PET-OMat-S (machine-learned potential) gives tetragonal Co₂RhTa (P4/mmm) a B0 of 239 GPa.
RPA@r2SCAN gives trigonal Ni₂CoNb₃Si₃ (P3m1) a heat of formation of -0.04 eV atom⁻¹.
MACE-MPA-0 (machine-learned potential) predicts that Mo4PtNi (P2/m) (remark: without LO-TO splitting) has a highest phonon wavenumber at q = 0 (without LO–TO splitting) of 201 cm⁻¹.
SevenNet-l3i5 (machine-learned potential) gives IrNi6Cu5 (Immm) an atomic volume of 11.5 Å³/atom.
r²SCAN predicts that SnGe2SSe2 (Imm2) has an a of 3.897 Å, a cell length b of 5.749 Å, a length of lattice vector c of 12.96 Å, a ρ of 5.194 g/cm³ and a mean nearest-neighbor separation of 2.619 Å.
optPBE-vdW predicts that orthorhombic BrI (Cmcm) (remark: doubtful: it relaxed to a cell whose proportions differ from the given one's by over 8%) has an electron effective mass m* of 0.82 m0.
HSE gives KMgBiF6 (P312) (at 3 GPa) an electron effective mass m* of 1.30 m0.
PBEsol+DMFT predicts that orthorhombic Pt₃TcO₆ (Cmmm) (biaxially strained by -3% in the (010) plane) has a calculated electronic band gap of 0.00 eV.
r²SCAN predicts that tetragonal ZnCdBe₂Se₄ (I-42m) has a ρ of 5.011 g/cm³, a mean nearest-neighbor separation of 2.345 Å, an a of 5.489 Å, a length of lattice vector c of 11.26 Å and a Be-site bond length averaged over the 4 nearest neighbours of 2.285 Å.
r²SCAN gives rhombohedral InAlAu₂O₄ (R-3m) a B0 of 162 GPa.
BEEF-vdW predicts that orthorhombic BiEu₂Sb₂ (Immm) (uniaxial [010] strain of +1%) has a D(E) averaged from about 0.2 eV below to about 0.2 eV above EF of 1.268 states/eV per atom, a spin polarization near EF of 72.90 % and a largest local magnetic moment (spin contribution) of 6.570 μ_B.
GGA-PBEsol predicts that CsPo (Pbam) (+1% biaxial strain in the (001) plane) has an atomic volume of 45.3 Å³/atom.
r2SCAN+D3(BJ)-ATM gives tetragonal Na₂SiMoN₄ (I-4) (biaxially strained by +4.5% in the (001) plane) a hole effective mass (harmonic mean over directions) of 1.764 m0, a ΔE vs. the undeformed cell of 18.79 meV/atom and a mean in-plane stress (negative in compression) of 4.881 GPa.
PBEsol+SOC gives tetragonal Pb₄Fe (P4/mcc) (fixed FeSn₄ cell) a D(E) averaged from about 0.4 eV below to about 0.4 eV above EF of 0.666 states/eV per atom, a largest local magnetic moment (spin contribution) of 1.287 μ_B and a magnitude of the largest atomic orbital magnetic moment of 0.169 μ_B.
PET-OMat-S (machine-learned potential) predicts that trigonal Al₃Pt₂ (P-3m1) (uniaxial [0001] strain of -1.2%) has an atomic volume of 16.2 Å³/atom.
GGA-PBEsol predicts that RbTlP (C2/m) (remark: without LO-TO splitting) has a highest phonon wavenumber at q = 0 (without LO–TO splitting) of 235 cm⁻¹.
LDA gives Lu2WMo (P4mm) a D(E) averaged from about 0.2 eV below to about 0.2 eV above EF of 0.821 states/eV per atom and a mean Fermi velocity ⟨vF⟩ of 3.417 10⁵ m/s.
TASK predicts that orthorhombic Sn₂Hg₂STe₃ (Pmmm) has a D(E) averaged from about 0.2 eV below to about 0.2 eV above EF of 0.319 states/eV per atom.
r²SCAN gives Ir3Co (I4/mmm) (remark: doubtful) an orbital magnetic moment μL of the most magnetic species of 0.038 μ_B.
vdW-DF-C09 gives tetragonal SiH₈ (I-4m2) an atomic volume of 11.7 Å³/atom.
BEEF-vdW predicts that monoclinic InB₅P₃As₃ (Cm) has a D(E) averaged from about 0.4 eV below to about 0.4 eV above EF of 0.121 states/eV per atom.
vdW-DF gives monoclinic IrTi₅ (C2/m) a D(E) averaged from about 0.2 eV below to about 0.2 eV above EF of 1.450 states/eV per atom.
HSE gives cubic W₂HfTa (Fm-3m) (fixed TaNbW₂ cell) a calculated electronic band gap of 0.00 eV.
SevenNet-0 (machine-learned potential) predicts that rhombohedral AlIn₃ScN₅ (R3m) has a minimum optical phonon frequency ω_min at the Γ point (imaginary modes negative) of 53.87 cm⁻¹.